Computed values

When the reaction N2H4* → NH2NH* + H* on Mo(321) precovered with 1.2 C6H6 per nm² (1.67 nm² cell) is calculated with r2SCAN+rVV10//rev-vdW-DF2 (remark: the same calculation in rev-vdW-DF2 missed its lab check on clean surfaces' barriers; the clean surface's cell may differ in width), the energy of the transition state less that on the clean surface, both relative to the gas is 0.09 eV. We ran rev-vdW-DF2 on the reaction Ir(cod)(Cp)* → Ir(Cp)* + cod* on Ir(211) precovered with 5.5 H per nm² (1.82 nm² cell, cod: 1,5-cyclooctadiene) (remark: this method missed its lab check on clean surfaces' barriers; the barrier may be far too high, as the path may not begin at the reactant's lowest pose; the clean surface was searched harder than the layer; DFT didn't follow the whole path; the clean surface's value is doubtful) and found that its energy of the transition state less that on the clean surface, both relative to the gas is -1.45 eV. When the reaction Rh(EtCp)(cod)* → Rh(cod)* + (EtCp)* on Rh(211) precovered with 7.9 O per nm² (1.78 nm² cell, cod: 1,5-cyclooctadiene) is calculated with RPBE//rev-vdW-DF2 (remark: it binds differently on the clean surface), the energy of the transition state less that on the clean surface, both relative to the gas is 1.01 eV. When Ru(acac)2(CO)2* → Ru(acac)(CO)2* + acac* (acac = acetylacetonate) on Ru(0001) with a preadsorbed NH layer of 3.8 per nm² (1.59 nm² cell, acac: acetylacetonate) is calculated with rev-vdW-DF2 (remark: this method missed its lab check on clean surfaces' barriers; DFT didn't follow the whole path; the clean surface's value is doubtful), the energy of the transition state less that on the clean surface, both relative to the gas is 0.55 eV. When the reaction Ru(CO)4* → Ru(CO)3* + CO* on Ru/Si-terminated CsCl-type RuSi(110) precovered with 5.1 Cl per nm² (supercell area of 0.97 nm²) is calculated with RPBE//rev-vdW-DF2 (remark: the barrier may be too high, as the path starts above the reactants' lowest state; the saddle has no imaginary mode on a rigid slab; the layer rearranges into a higher form than its reference, and a lower one may exist; the clean surface's value is doubtful), the energy of the transition state less that on the clean surface, both relative to the gas is 1.20 eV. We ran optB88-vdW//rev-vdW-DF2 on the elementary reaction SiH3Cl* → SiH2Cl* + H* on Si-terminated WSi2(112) (tetragonal phase) at a preadsorbed Si coverage of 9.6 nm⁻² (supercell area of 1.24 nm²) (remark: the same calculation in rev-vdW-DF2 missed its lab check on clean surfaces' barriers; the surface itself rearranges; the clean surface's value is doubtful) and found that its energy of the transition state less that on the clean surface, both relative to the gas is 0.03 eV. We ran rev-vdW-DF2 on the reaction Ru(tmm)(CO)3* → Ru(tmm)(CO)2* + CO* on Al-terminated RuAl(100) precovered with 1.9 tmm per nm² (1.61 nm² cell, tmm: trimethylenemethane) (remark: this method missed its lab check on clean surfaces' barriers; it binds differently on the clean surface) and found that its energy of the transition state less that on the clean surface, both relative to the gas is -0.13 eV. We ran optB88-vdW//rev-vdW-DF2 on the SiH2I–I bond-breaking step SiH2I2* → SiH2I* + I* on Si-terminated NiSi2(111) with 1.7 PF3 nm⁻² preadsorbed (supercell area of 1.15 nm²) (remark: the same calculation in rev-vdW-DF2 missed its lab check on clean surfaces' barriers; only an estimate, as no saddle converged; it binds differently on the clean surface) and found that its energy of the transition state less that on the clean surface, both relative to the gas is -0.23 eV. When the reaction SiH* → H* + Si* on Si-terminated Mo3Si(110) precovered with 4.4 Cl per nm² (1.35 nm² cell) is calculated with RPBE//rev-vdW-DF2 (remark: the clean surface's value is doubtful), the energy of the transition state less that on the clean surface, both relative to the gas is 0.04 eV. We ran rev-vdW-DF2 on I loss from SiH2I2* to give SiH2I* and I* on the Si-terminated (111) facet of C54-type TiSi2 already carrying 8.8 Si adatoms per nm² (supercell area of 1.36 nm²) (remark: this method missed its lab check on clean surfaces' barriers; the clean surface was searched harder than the layer; the clean surface's value is doubtful) and found that its energy of the transition state less that on the clean surface, both relative to the gas is 0.01 eV. We ran r2SCAN+rVV10//rev-vdW-DF2 on the reaction H2O* → OH* + H* on Si-terminated IrSi(011) (axes b < a < c) precovered with 5.1 OH per nm² (supercell area of 1.57 nm²) (remark: the same calculation in rev-vdW-DF2 missed its lab check on clean surfaces' barriers; it binds differently on the clean surface) and found that its energy of the transition state less that on the clean surface, both relative to the gas is 0.96 eV. When the reaction Co(Me-amd)2* → Co(CH3NC(CH2)NCH3)(Me-amd)* + H* on Si-terminated CoSi2(111) precovered with 6.1 Co per nm² (1.49 nm² cell, Me-amd: N,N'-dimethylacetamidinate) is calculated with optB88-vdW//rev-vdW-DF2 (remark: the same calculation in rev-vdW-DF2 missed its lab check on clean surfaces' barriers; the program warned about an electronic state; the clean surface was searched harder than the layer; it binds differently on the clean surface), the energy of the transition state less that on the clean surface, both relative to the gas is -0.26 eV.